With LAK, we obtain for InSr$_3$O (Pm$\bar{3}$m, cubic) (on the lattice of Ba3InO) a theoretical band gap of 0.00 eV. With SevenNet-l3i5 (machine-learned potential), we obtain for Sb$_3$GaS$_3$Se$_3$ (R3, rhombohedral) (on the lattice of In3GaS3Se3) (remark: without LO-TO splitting) a highest zone-center phonon frequency of 276 cm⁻¹. With HSE12s, we obtain for ordered K$_{0.5}$Li$_{0.5}$BeAs (P$\bar{3}$m1, trigonal) a theoretical band gap of 1.96 eV. With PET-OMAD-S (machine-learned potential), we obtain for InAl4SbAs4 (R3m) (remark: without LO-TO splitting) a highest zone-center phonon frequency of 363 cm⁻¹. With HSE, we obtain for W3Mo (Fm-3m) a mean Fermi velocity of 5.612 10⁵ m/s. Calculations on NaAg3TiSe4 (P-43m) with MS1 yield a mean electron effective mass of 1.02 electron masses. Calculations on Ge$_3$N$_4$ (P31c, trigonal) with HSE yield a theoretical smallest direct gap of 3.854 eV. Calculations on Zn$_3$Cd$_3$SeTe$_5$ (P3m1, trigonal) (+3% uniaxial strain along [0001], other dimensions held) with PET-MAD-S 1.6+D3(BJ) (machine-learned potential) (remark: without LO-TO splitting) yield a highest zone-center phonon frequency of 211 cm⁻¹. With mBJ, we obtain for MgInF$_3$ (Pm$\bar{3}$m, cubic) a hole mass (harmonic mean over directions) of 1.570 m_e. With GGA-PBEsol, we obtain for GaY$_3$N (Pm$\bar{3}$m, cubic) a lowest optical phonon at the zone centre (negative if imaginary) of 108.1 cm⁻¹, an electron-phonon coupling constant λ of 0.227 and an electrons' mean free path at 300 K of 9.364 nm. With HSE03, we obtain for WYO$_4$ (C2/c, monoclinic) a volume of 12.0 Å³ per atom. With GGA-PBEsol, we obtain for MgCdSeS (Pmm2) (remark: doubtful) a mean electronic relative permittivity of 8.045 and a long-wavelength refractive index (mean over directions) of 2.836. Calculations on Zn$_3$Mg$_3$S$_5$Se (P3m1, trigonal) with r²SCAN yield a static dielectric constant of 7.6. Calculations on ordered CaSe$_{0.25}$Te$_{0.75}$ (Cmmm, orthorhombic) (-3% uniaxial strain along [010]) with r²SCAN+SOC yield a theoretical band gap of 1.64 eV. Calculations on ordered Rb$_{0.5}$Cs$_{0.5}$YS$_2$ (P$\bar{6}$m2, hexagonal) with PBEsol+SOC yield an elastic constant C13 of 25.61 GPa, an elastic constant C33 of 86.92 GPa, an elastic constant C44 of 26.08 GPa, a Poisson's ratio (Hill average) of 0.250, a longitudinal speed of sound in a polycrystal of 4.535 km/s and a transverse speed of sound in a polycrystal of 2.620 km/s. Calculations on GaBaSi (P4/nmm, tetragonal) with r²SCAN yield a density of states within about 0.4 eV of the Fermi level of 0.409 states/eV per atom and a highest zone-centre vibration of the computed cell of 266.7 cm⁻¹.